Calculations on the reaction CH3* + H* → CH4(g) (recombinative desorption) at an adatom and the nearest rest atom (N-CH3 and In-H) on otherwise H-terminated InN(0001)-(2×2) with N adatoms (1.30 nm² simulation cell) with r2SCAN+rVV10 yield a C-H distance at the transition state (a bond that the reaction forms) of 1.79 Å, a N-C distance at the transition state (a bond that the reaction breaks) of 2.34 Å, a In-H distance at the transition state (a bond that the reaction breaks) of 1.93 Å and a lower bound on the transition state's imaginary frequency of 1019 cm-1. With r2SCAN+rVV10, we obtain for the reaction CH3* + H* → CH4(g) (recombinative desorption) at the two atoms of one dimer (Ge-CH3 and Sn-H) on Ge(001)-(2×1) with all other surface sites capped by Cl (2.56 nm² simulation cell) (remark: the surface rearranged as it relaxed) a C-H distance at the transition state (a bond that the reaction forms) of 1.57 Å, a Ge-C distance at the transition state (a bond that the reaction breaks) of 2.18 Å, a Sn-H distance at the transition state (a bond that the reaction breaks) of 2.33 Å and a lower bound on the transition state's imaginary frequency of 1239 cm-1.